Calculated properties

Q: What does rev-vdW-DF2 give for Se4 Te2 Zr3 [C2/m]?
A: The formation energy from the elements is -1.2 eV per atom.

Task: estimate the HSE06 result for B2 Ba1 Be2 Cd1 F2 O6 [P-3].
Answer: formation energy from the elements -2.8 eV per atom

Q: What does LDA give for F3 P1 S1 [Pnma] (remark: doubtful: it includes the strain energy of another functional's geometry)?
A: The formation energy from the elements is -0.9 eV per atom.

Q: What does vdW-DF2 give for Mo3 Se8 Ta1 [Imm2] (remark: doubtful: it includes the strain energy of another functional's geometry)?
A: The formation energy from the elements is -0.5 eV per atom.